DFT results

| formula | symmetry | system | functional | remark | result |
|---|---|---|---|---|---|
| Ag2SiTe3 | Cc | - | r2SCAN+rVV10 | - | shortest Si–Te bond length 2.48 angstrom; shortest Ag–Te bond length 2.73 angstrom |
| pekovite (SrSi2B2O8) | - | T = 300 K | r²SCAN | - | a-axis lattice thermal conductivity of a single 100 nm grain 3.4 W/(m K); κL ∥ b (within one 100 nm grain) 4.4 W/(m K); κL ∥ c (within one 100 nm grain) 3.7 W/(m K) |
| Ca2SnMoO6 | P21/c | - | r²SCAN | - | ω_max 729 cm⁻¹; phonon band centre 334 cm⁻¹; first-moment Debye temperature 641 K; largest phonon band gap 43 cm⁻¹; zero-point energy (ZPE) 62.1 meV/atom; gravimetric heat capacity at constant volume (298 K) 0.505 J/(g K) |
| Co3B7O13I | R3c | T = 300 K | r2SCAN+U | - | frequency below which phonons contribute 50% of κL 68 cm⁻¹; frequency below which phonons contribute 90% of κL 299 cm⁻¹ |
| TiW3 | Immm | - | r²SCAN | - | superconducting pairing gap 0.026 meV; λL 40 nm; coherence length ξ 3000 nm; electronic specific heat coefficient γ including electron-phonon enhancement 9.8 mJ/(K² mol of formula units); electronic density of states N(EF) for both spin directions 0.76 per eV per atom; unscreened plasma frequency 5.8 eV |
| AlSrSiN3 | P2_1 | T = 600 K | r²SCAN | - | frequency below which phonons contribute 50% of κL 68 cm⁻¹; frequency below which phonons contribute 90% of κL 386 cm⁻¹ |
| Rh4MgCu2S8 | R-3m | - | r²SCAN | - | strongest infrared line wavenumber 160 cm⁻¹; intensity of the strongest infrared line 419 km/mol; total IR intensity 2560 km/mol; maximum polar-mode LO frequency ωLO 391 cm⁻¹ |
| AuLaO2 | P6_3/mmc | - | r²SCAN | without LO-TO splitting | highest Γ-point phonon frequency 655 cm⁻¹ |
| GaCa3P3 | Cmce | - | r²SCAN | - | √⟨u²⟩ per Cartesian component for Ca at 0 K 0.054 angstrom; √⟨u²⟩ per Cartesian component for Ga at 0 K 0.043 angstrom; √⟨u²⟩ per Cartesian component for P at 0 K 0.053 angstrom |
| MgCu2O4 | I4_1/a | holes | r2SCAN + spin-orbit coupling | The undoped crystal's own electrons and holes change the coefficient by 10 μV/K or more up to 10¹⁸ per cm³ at 600 K and up to 10¹⁹ at 900 K, and the second set's often at heavier doping and lower temperature too. Those values, of which some even have their sign reversed, hang on the gap, and on giving electrons and holes the same relaxation time. r2SCAN usually makes a gap too narrow; The holes are so heavy that they may hop rather than move in bands, which the calculation assumes | Seebeck coefficient at 600 K and a carrier concentration of 1e+18 cm⁻³ 755 μV K⁻¹; Seebeck coefficient at 600 K and a carrier concentration of 1e+19 cm⁻³ 635 μV K⁻¹; Seebeck coefficient at 600 K and a carrier concentration of 1e+20 cm⁻³ 437 μV K⁻¹; Seebeck coefficient at 600 K and a carrier concentration of 1e+21 cm⁻³ 238 μV K⁻¹ |
| AgSeF5 | Cc | electrons | r2SCAN + spin-orbit coupling | - | Seebeck coefficient at 300 K and a carrier concentration of 1e+18 cm⁻³ -601 μV K⁻¹; Seebeck coefficient at 300 K and a carrier concentration of 1e+19 cm⁻³ -404 μV K⁻¹; Seebeck coefficient at 300 K and a carrier concentration of 1e+20 cm⁻³ -213 μV K⁻¹; Seebeck coefficient at 300 K and a carrier concentration of 1e+21 cm⁻³ -68 μV K⁻¹ |
| Ag2CdSnTe2Se2 | Fmm2 | - | r2SCAN+rVV10 | - | pressure coefficient dω/dp of the highest optical phonon 5.4 cm-1/GPa; Gruneisen parameter of the highest phonon mode 1.24; minimum of −∂ln ωi/∂ln V over modes with ωi ≥ 50 cm-1 -1.1; bulk modulus 48 GPa |